Calculated properties

Crystal & Symmetry & Case & Method & Remark & Result \\
\hline
Al$_2$B$_2$P$_3$Sb & R3m, #160 & - & r2SCAN meta-GGA & - & enthalpy of formation -0.08 eV/atom \\
palladium tin telluride (PdSnTe$_4$) & C2/m, #12 & - & rVV10 & - & bulk modulus K 42 GPa \\
Br$_2$NiSe$_6$ & P$\bar{1}$, #2 & - & DFT (PBEsol) & doubtful: it includes the strain energy of another functional's geometry & enthalpy of formation -0.12 eV/atom \\
Zr2Ag3 & P4/nmm & +2% biaxial strain in the (100) plane & r2SCAN+SOC & - & calculated bandgap 0.00 eV \\
Cs3KH4 & Pm-3m & - & PET-OMAD-S (machine-learned potential) & - & enthalpy of formation -0.18 eV/atom \\
NbRuIrCo & Pmmm & - & PBEsol+SOC & - & N(E) within ~0.2 eV of E$_F$ 0.872 states/eV per atom; average electron speed at the Fermi level 3.909 10⁵ m/s \\
Al$_2$As$_2$BP & P3m1, #156 & - & rev-vdW-DF2 & - & harmonic mean of the directional hole effective masses 0.248 mₑ \\
tin zinc selenide (SnZnSe$_2$) & P6$_3$mc, #186 & - & r2SCAN+rVV10 & without LO-TO splitting & maximum zone-center phonon frequency (no LO-TO splitting) 249 cm^-1 \\
CCrN$_2$Nb$_2$ & Immm, #71 & biaxially strained by -1.5% in the (010) plane & PBEsol+DMFT & - & largest long-lived d-shell local moment in the paramagnetic state 2.105 μB; maximum equal-time d-shell moment 2.629 μB \\
Sc2Co3Pt & R-3m & - & r2SCAN meta-GGA & - & magnetic moment per atom 0.56 μB/atom \\
K3H2F & Immm & at 3 GPa & r2SCAN meta-GGA & - & maximum distance from K to its first-shell neighbors 2.694 Å; ΔV/V -11.21 % \\
PdSe2 & Pa-3 & +2.25% biaxial strain in the (001) plane & r2SCAN meta-GGA & - & strain energy E$_s$ 4.402 meV per atom; mean biaxial stress (tension positive) 1.609 GPa \\
CsNaIn2Br4 & P2/m & - & DFT (PBEsol) & - & harmonic mean of the directional hole effective masses 0.884 mₑ; polycrystalline shear modulus in the Voigt-Reuss-Hill approximation 6.23 GPa; polycrystalline Young's modulus (Hill) 16.71 GPa; Poisson's ratio (Hill) 0.342; v$_L$ (polycrystal) 2.521 km/s \\
barium magnesium silver silicide (BaMg$_2$AgSi) & I4mm, #107 & - & DFT (PBEsol) & - & bulk modulus K 48 GPa \\
TiNbWAl & P4mm & at 7.5 GPa & DFT (PBEsol) & - & N(E) within ~0.2 eV of E$_F$ 0.534 states/eV per atom; average electron speed at the Fermi level 2.951 10⁵ m/s \\
cadmium yttrium oxide (CdY$_2$O$_4$) & Cmcm, #63 & - & RS-DDH & - & calculated bandgap 4.94 eV \\
In$_2$S$_3$Sb$_2$Se$_3$ & R3m, #160 & biaxially strained by -1% in the (0001) plane & PET-OMat-S+D3(BJ) (machine-learned potential) & - & strain energy E$_s$ 1.729 meV per atom; mean biaxial stress (tension positive) -1.117 GPa \\
Al$_4$AsPSb$_2$ & I$\bar{4}$2m, #121 & - & DFT (PBEsol) & - & elastic stiffness constant C$_{33}$ 95.96 GPa; elastic stiffness constant C$_{44}$ 43.71 GPa; maximum zone-centre phonon frequency ω$_{max}$ of the modelled cell 377.9 cm^-1; Poisson's ratio (Hill) 0.273; Vickers hardness predicted by an empirical model 5.210 GPa; v$_L$ (polycrystal) 5.411 km/s \\
barium strontium calcium sulfide (BaSr$_2$CaS$_4$) & P2/m, #10 & - & DFT (PBEsol) & - & bulk modulus K 53 GPa \\
ordered Al$_{0.5}$Ga$_{0.5}$N & Pmc2$_1$, #26 & - & DFT (PBEsol) & - & volume 10.9 Å³ per atom \\
AsGaIn$_3$N$_2$Sb & Cm, #8 & - & AM05 & doubtful: it includes the strain energy of another functional's geometry & enthalpy of mixing ΔH$_{mix}$ from the Cm end members In$_3$GaAs$_3$Sb and In$_3$GaN$_3$Sb -8.266 meV per atom \\
rubidium yttrium indium sulfide (RbY$_2$InS$_4$) & P$\bar{6}$m2, #187 & biaxially strained by +2% in the (11$\bar{2}$0) plane & WC & - & calculated bandgap 1.71 eV \\
Hf2SbAsBi2 & P4mm & - & r2SCAN meta-GGA & - & volume 25.0 Å³ per atom \\
intermetallic YCdCu & I4mm, #107 & - & r2SCAN meta-GGA & - & basal-plane resistivity scaling figure of merit (ρ$_{0λ}$) 11.62 10⁻¹⁶ Ω m²; ρ$_{0λ}$ along c 12.96 10⁻¹⁶ Ω m² \\
Pt2S3Te & P3m1 & -1.5% biaxial strain in the (0001) plane & rVV10 & - & calculated bandgap 0.00 eV \\
AgAl$_4$Au$_4$Sr$_2$Zn & C2/m, #12 & - & BEEF-vdW & - & N(E) within ~0.4 eV of E$_F$ 0.357 states/eV per atom \\
GeMg$_2$O$_6$Si & C2/m, #12 & - & RPA@r2SCAN & - & enthalpy of mixing ΔH$_{mix}$ from the Cmcm end members MgSiO$_3$ and MgGeO$_3$ 9.270 meV per atom \\
ZrSiC2 & P63mc & -0.75% biaxial strain in the (0001) plane & PET-OMat-S (machine-learned potential) & - & volume 13.4 Å³ per atom \\
CuSTeY & R$\bar{3}$m, #166 & - & DFT-LDA & - & harmonic mean of the directional hole effective masses 0.496 mₑ \\
intermetallic Ag$_3$PdNi & P2/m, #10 & - & DFT-LDA & doubtful: it includes the strain energy of another functional's geometry & enthalpy of mixing ΔH$_{mix}$ from the R$\bar{3}$m end members Pd$_4$Ni and Ag$_4$Ni -10.01 meV per atom \\
TiNbCo4Al2 & Pmm2 & - & HSE06 hybrid DFT & - & calculated bandgap 0.00 eV \\
MgZn2Al3 & Cmmm & - & r2SCAN meta-GGA & - & N(E) within ~0.2 eV of E$_F$ 0.334 states/eV per atom; polycrystalline shear modulus in the Voigt-Reuss-Hill approximation 36.06 GPa; polycrystalline Young's modulus (Hill) 93.54 GPa; Poisson's ratio (Hill) 0.297; v$_L$ (polycrystal) 5.591 km/s; aggregate shear-wave velocity V$_S$ 3.005 km/s \\